First-principles data

Hf3N (P6322) (element: Hf) was studied in r2SCAN, with a core hole, where its average Hf 4f7/2 binding energy (core-hole method) equals 14.07 eV and its span of 4f7/2 XPS binding energies over all hafnium sites equals 0.00 eV.